According to mTASK, a neutral hydrogen interstitial defect in Nb2IrRh (space group P4/mmm) (32 atoms/cell) has a density of states within about 0.4 eV of the Fermi level of 0.694 states/eV per atom. At the DSH level, SrMgS2O8 (space group R-3) shows a computed widest gap near the Fermi level of 10.71 eV and a computed gap between filled and empty levels of 10.71 eV. According to DFT-PBEsol, HgZn4SeTe4 (space group Cm) has a lattice constant a of 7.423 Å, a lattice constant b of 4.302 Å, a lattice constant c of 17.75 Å, a density of 6.218 g/cm³, a mean distance to the nearest neighbour of 2.595 Å and a mean distance from Zn to its 4 nearest neighbours of 2.605 Å. According to hybrid DFT (HSE06), the LaBiO3 (1 0 0) surface (space group Pnma) (12.9-Å-thick slab) has a computed band gap of 3.39 eV. At the r2SCAN+D3(BJ) level, Ti4Ir4Si3Ge (space group Pm) (remark: doubtful: it includes the strain energy of another functional's geometry) shows a formation energy of -1.03 eV per atom. According to r2SCAN+SOC, Pd6AuZn2 (space group Fmmm) (remark: doubtful: it includes the strain energy of another functional's geometry) has a formation energy of -0.32 eV per atom. At the hybrid DFT (HSE06) level, HfZrCS (space group R3m) (remark: doubtful: it includes the strain energy of another functional's geometry) shows a formation energy of -1.51 eV per atom. At the DFT (LDA) level, a sheet of In3GaSe3S shows an electron affinity of 4.78 eV.